Simulation summary

## low-density non-crystalline InGaZnO4 (mass density 5.24 g/cm³), O atom (bonded to 1 In, 1 Ga and 1 Zn; 3.47 Å from the defect) at interstitial H (charge +1; as a hydroxyl; nearest metals In at 2.6 Å, Zn at 2.7 Å, Zn at 2.7 Å, Zn at 2.7 Å and Ga at 3.3 Å)
HSE06 on r2SCAN geometries results
remark: such values missed their lab check; a learned potential made the glass
C_Q(¹⁷O): 4.48 MHz